With r²SCAN+rVV10, we obtain for the etch step (*O)SiF3 + *Si-F → *O-*Si + SiF4(g) (SiF4 leaving, with a neighbour's F; once the site has reacted with 2 HF) on α-cristobalite SiO2(101), θ(F) = 4.9 nm⁻² (1.63 nm² cell) a ZPE(TS) − ZPE(IS) of -0.02 eV and a zero-point vibrational energy correction to the reaction energy, final state the separated products of -0.04 eV.
Calculations on the reaction SiH3(g) + H* → SiH4(g) (abstraction by a radical) at a surface C atom on SiC (4H polytype, (000-1) face, H-covered) (0.98 nm² cell) with r²SCAN+rVV10 yield a zero-point energy correction to the activation barrier from the adsorbed state of -0.12 eV, a zero-point energy of the transition state relative to that of the isolated reactants of -0.11 eV, a zero-point energy correction to the adsorption energy before reaction of 0.02 eV and a zero-point vibrational energy (ZPVE) correction to the energy of reaction, from separated reactants to separated products of -0.02 eV.
Calculations on the etch step (*Si)2(*SiH)SiH + Br2(g) → (*Si)2SiHBr + *SiHBr (Br2 breaking the Si-Si dimer bond) on dimer-reconstructed Si(100)-(2×1) surface with each dimer atom capped by one H (1.18 nm² cell) with r²SCAN+rVV10 yield a zero-point correction to the activation barrier from the adsorbed state of -0.01 eV, a zero-point correction to the apparent activation barrier, measured from the separated reactants of 0.00 eV, a zero-point correction to the adsorption energy before reaction of 0.01 eV and a ZPE correction to the reaction energy (separated reactants → product) of 0.04 eV.
Calculations on the reaction Cl* + H* → HCl(g) (recombinative desorption) at the two atoms of one dimer (Ge-Cl and Ge-H) on otherwise clean Si(001)-2×1 (2.36 nm² cell) with r²SCAN+rVV10 yield an E_ZPE(TS) − E_ZPE(initial state) of -0.08 eV and a change in zero-point energy on reaction to the separated products of -0.06 eV.
Calculations on the etch step (*N)2(*NH)SiF + H2O(g) → (*N)2SiF(OH)···*NH2 (H2O adding across the Si-N back bond (to *NH); biaxially strained by +4%) on β-Si3N4(0001) with surface group densities of 6.0 nm⁻² for NH2 and 6.0 nm⁻² for NH (1.62 nm² cell) with r²SCAN+rVV10 yield a ZPE correction to the activation energy from the adsorbed state of -0.06 eV, a ZPE(TS) − ZPE(separated reactants) of 0.01 eV, a ZPE correction to the reactant adsorption energy of 0.06 eV and a zero-point energy correction to the reaction energy relative to the separated reactants of 0.15 eV.
Calculations on the reaction Ge2H6(g) → Ge2H5* + H* (dissociative adsorption) at neighbouring atoms of two dimers in one row (bare Ge and bare Ge) on clean Ge(001)-2x1 (2.56 nm² cell) with r²SCAN+rVV10 yield a zero-point energy correction to the activation energy from the adsorbed state of -0.07 eV, a ΔZPE of the transition state relative to the separated reactants of -0.07 eV, a zero-point energy correction to the adsorption energy before reaction of 0.00 eV and a ZPE correction to the reaction energy, separated reactants → product of 0.00 eV.
Calculations on the reaction O-H* + AlMe2(OiPr) → O-AlMe(OiPr)* + CH4 (first ligand exchange) on hydroxylated α-Al2O3(0001), with 15.3 bridging OH per nm² (1.37 nm² cell) with r²SCAN+rVV10 yield a zero-point energy correction to the activation energy from the adsorbed state of -0.09 eV, a ΔZPE of the transition state relative to the separated reactants of -0.06 eV, a zero-point energy correction to the adsorption energy before reaction of 0.03 eV and a zero-point correction to ΔE_rxn, from the separated reactants to the separated products of -0.01 eV.
With r²SCAN+rVV10, we obtain for the ligand transfer F* + AlCl(CH3)2 → CH3* + AlFCl(CH3), which hands CH3 to the added Al atom (originally bonded to 5 F) on α-AlF3(01-12) with one extra AlF3 formula unit (1.92 nm² cell) a zero-point correction to the activation barrier from the adsorbed state of -0.02 eV, a zero-point correction to the apparent activation barrier, measured from the separated reactants of 0.04 eV, a zero-point correction to the adsorption energy before reaction of 0.06 eV and a change in zero-point energy from the separated reactants to the separated products of 0.00 eV.